First-principles data

## non-crystalline SiO2 with 4.1 surface OH groups per square nanometer, MoCl5 adsorbed on a full inhibitor layer of (dimethylamino)dimethyl(octyl)silane (bound by SiMe2(nOct)(NMe2) + H* → SiC10H23* + C2H7N; 2.8 per nm²), 10 Pa gas pressure, 1.45 nm² cell
transition-state theory on r²SCAN+rVV10 results
remark: not checked against measurements; one patch of a glass that a learned potential made; the slab has a lower form; with estimated vibrations
log10(equilibrium coverage) of the molecularly adsorbed species at 400 °C, as a fraction of sites and with reactions neglected: -7.3

## TiN(100) (clean surface), reaction MoO2(acac)2 → C10H13MoO6* + H* (by C-H scission, on the surface's metal atoms; MoO2(acac)2 = bis(acetylacetonato)dioxomolybdenum) at a full inhibitor layer of aniline (bound by aniline → C6H6N* + ½ H2; 4.5 per nm²), less one molecule per cell,, 10 Pa gas pressure, 1.78 nm² cell
transition-state theory on optB88-vdW//r²SCAN+rVV10 results
remark: not checked against measurements; assumes that the H is carried off; from a constrained structure, not a true saddle; its electronic state is in doubt; other bonds change too; with estimated vibrations
log10(r_net / s⁻¹) per site at 150 °C, competing reactions neglected: -3.9
log10(r_net / s⁻¹) per site at 250 °C, competing reactions neglected: -4.2
log10(r_net / s⁻¹) per site at 350 °C, competing reactions neglected: -4.4

## bare Cu(110), reaction HfCl4 → HfCl3* + Cl* at a full inhibitor layer of butanethiol (bound by BuSH → C4H9S* + ½ H2; 5.6 per nm²), less one molecule per cell,, 1.08 nm² cell, gas at 10 Pa
transition-state theory on optB88-vdW//r²SCAN+rVV10 results
remark: not checked against measurements; from a constrained structure, not a true saddle; the inhibitors move aside, over an unknown barrier; the top may be a constrained point on the way into the layer; with estimated vibrations
log10(r_net / s⁻¹) per site at 150 °C, competing reactions neglected: -10.4
log10(r_net / s⁻¹) per site at 250 °C, competing reactions neglected: -8.4
log10(r_net / s⁻¹) per site at 350 °C, competing reactions neglected: -7.1

## non-crystalline HfO2 with 6.7 surface OH groups per square nanometer, HfCl4 adsorbed on a full inhibitor layer of isopropanol (bound by iPrOH + OH* → C3H7O* + H2O; 5.0 per nm²), surface cell area 1.19 nm²
transition-state theory on optB88-vdW//r²SCAN+rVV10 results
remark: not checked against measurements; one patch of a glass that a learned potential made; with estimated vibrations
decadic logarithm of the molecular desorption rate constant in s⁻¹ at 150 °C: 10.5
decadic logarithm of the molecular desorption rate constant in s⁻¹ at 250 °C: 11.7
decadic logarithm of the molecular desorption rate constant in s⁻¹ at 350 °C: 12.4

## clean ruthenium (0001) surface, reaction HfCl4 → HfCl3* + Cl* at a full inhibitor layer of octylphosphonic acid (bound by OctPO3H2 → PC8H18O3* + ½ H2; 5.7 per nm²), 10 Pa gas pressure, 1.57 nm² cell
transition-state theory on rev-vdW-DF2//r²SCAN+rVV10 results
remark: not checked against measurements; from a constrained structure, not a true saddle; includes a rearrangement of the surface; with estimated vibrations
Arrhenius activation energy at 250 °C, relative to the adsorbed state: 3.67 eV
log10 of the rate constant from the adsorbed state in s⁻¹ at 250 °C: -23.4
log10 of the reaction probability per surface collision at 250 °C: -37.8

## clean tungsten (110) surface, reaction HfCp(NMe2)3 → C11H22HfN3* + H* (by C-H scission; HfCp(NMe2)3 = (cyclopentadienyl)tris(dimethylamido)hafnium) at a full inhibitor layer of 1-octanethiol (bound by OctSH → C8H17S* + ½ H2; 6.1 per nm²), 10 Pa gas pressure, 1.48 nm² cell
transition-state theory on r²SCAN+rVV10 results
remark: not checked against measurements; from a constrained structure, not a true saddle; the final products' energy is unknown; the inhibitors move aside, over an unknown barrier; with estimated vibrations
log10(r_net / s⁻¹) per site at 150 °C, competing reactions neglected: -155.8
log10(r_net / s⁻¹) per site at 250 °C, competing reactions neglected: -127.4
log10(r_net / s⁻¹) per site at 350 °C, competing reactions neglected: -108.1